Lu2Br5 in P21/m, [010] axis strained uniaxially by -3% by HSE06+D3(BJ) -> energy relative to the unstrained structure 5.078 meV atom⁻¹, uniaxial stress (tension positive) -2.106 GPa
TiAu4 in I4/m, +2% biaxial strain in the (001) plane, other dimensions held by DFT-PBEsol -> energy relative to the unstrained structure 14.06 meV atom⁻¹, average in-plane stress (tensile positive) 6.483 GPa
GaAl5N5Sb in P3m1, +2.25% biaxial strain in the (0001) plane, other dimensions held by rev-vdW-DF2 (remark: doubtful: two programs disagree under rev-vdW-DF2) -> energy relative to the unstrained structure 14.29 meV atom⁻¹
Pb6S2SeTe3 in Pmmm, biaxial ε_∥ = +1.5%, (001) plane by r2SCAN+rVV10 -> energy relative to the unstrained structure 4.066 meV atom⁻¹, average in-plane stress (tensile positive) 1.365 GPa
BaPbTa2O6 in P4/mmm, -2% biaxial strain in the (001) plane by MACE-MPA-0 (machine-learned potential) -> energy relative to the unstrained structure 12.16 meV atom⁻¹, average in-plane stress (tensile positive) -7.347 GPa
Ga4AlInN6 in Cmmm, [001] axis strained uniaxially by +0.8% by DFT-r2SCAN -> energy relative to the unstrained structure 0.460 meV atom⁻¹, uniaxial stress (tension positive) 1.861 GPa
MoNi7 in P-6m2, biaxial ε_∥ = +1%, (0001) plane by PET-OMat-S (machine-learned potential) -> energy relative to the unstrained structure 2.715 meV atom⁻¹, average in-plane stress (tensile positive) 3.784 GPa
orthorhombic La2CuO4, biaxial ε_∥ = +2%, (001) plane by PET-OMAD-S (machine-learned potential) (remark: doubtful: it relaxed to a cell whose proportions differ from the given one's by over 8%) -> energy relative to the unstrained structure 6.130 meV atom⁻¹, average in-plane stress (tensile positive) 2.922 GPa
ordered Ga0.75Al0.25N in P3m1, [0001] axis strained uniaxially by +1.6% by PET-MAD-S 1.6 (machine-learned potential) -> energy relative to the unstrained structure 3.138 meV atom⁻¹, uniaxial stress (tension positive) 5.570 GPa
La6UO12 in R-3, +1.5% (0001) biaxial strain, out-of-plane dimension fixed by DFT-r2SCAN -> energy relative to the unstrained structure 6.895 meV atom⁻¹, average in-plane stress (tensile positive) 4.225 GPa
perovskite-type Mn4C, [001] axis strained uniaxially by +2.4% by SevenNet-l3i5 (machine-learned potential) -> energy relative to the unstrained structure 5.698 meV atom⁻¹, uniaxial stress (tension positive) 6.668 GPa
C20H16Br2 in P-1, +1.6% biaxial strain in the (001) plane, other dimensions held by r2SCAN+D3(BJ) -> energy relative to the unstrained structure 0.343 meV atom⁻¹, average in-plane stress (tensile positive) 0.307 GPa
PtPd2Au in P4/mmm, biaxial ε_∥ = +2%, (001) plane by EAM (force field) -> energy relative to the unstrained structure 5.813 meV atom⁻¹, average in-plane stress (tensile positive) 2.890 GPa
Ba2BiBr in R-3m, -3% (0001) biaxial strain, out-of-plane dimension fixed by DFT-r2SCAN (remark: doubtful: two programs disagree under PBEsol) -> energy relative to the unstrained structure 16.03 meV atom⁻¹
BaSrNb4O12 in P2/m, biaxial ε_∥ = -1.2%, (100) plane by DFT-PBEsol -> energy relative to the unstrained structure 2.162 meV atom⁻¹, average in-plane stress (tensile positive) -2.040 GPa
V3Ru2 in P4/mmm, biaxial ε_∥ = -2%, (110) plane by SevenNet-0 (machine-learned potential) -> energy relative to the unstrained structure 8.884 meV atom⁻¹, average in-plane stress (tensile positive) -5.273 GPa
Co2ZrSi2 in I4/mmm, biaxial ε_∥ = +1.5%, (100) plane by DFT-r2SCAN (remark: doubtful) -> energy relative to the unstrained structure 6.669 meV atom⁻¹
pyrite-type PbO2, [001] axis strained uniaxially by +4.5% by DFT-PBEsol -> energy relative to the unstrained structure 10.45 meV atom⁻¹, uniaxial stress (tension positive) 5.890 GPa
CuTlTe2 in I-42d, +3.38% shear deformation between [100] and [001] by MACE-MPA-0 (machine-learned potential) -> energy relative to the unstrained structure 1.796 meV atom⁻¹, shear stress 0.526 GPa
Hg3Zn5S6Se2 in P3m1, biaxial ε_∥ = +0.8%, (0001) plane by MACE-MPA-0 (machine-learned potential) -> energy relative to the unstrained structure 0.839 meV atom⁻¹, average in-plane stress (tensile positive) 0.712 GPa
NaHCl2 in Pnnm, +1.5% uniaxial strain along [010] by SevenNet-l3i5 (machine-learned potential) -> energy relative to the unstrained structure 0.225 meV atom⁻¹, uniaxial stress (tension positive) 0.227 GPa
Sr2Ca2MgCdP4 in Cm, +2% [100] uniaxial strain, lateral dimensions fixed by DFT-PBEsol -> energy relative to the unstrained structure 2.566 meV atom⁻¹, uniaxial stress (tension positive) 1.792 GPa
Zr2PdMn3Al2 in P3m1, +0.8% biaxial strain in the (10-10) plane by DFT-r2SCAN (remark: doubtful) -> energy relative to the unstrained structure 1.315 meV atom⁻¹, average in-plane stress (tensile positive) 1.548 GPa
Ca3Ga3Si2SbO14 in P321, biaxial ε_∥ = +3%, (0001) plane by DFT-r2SCAN -> energy relative to the unstrained structure 11.22 meV atom⁻¹, average in-plane stress (tensile positive) 4.975 GPa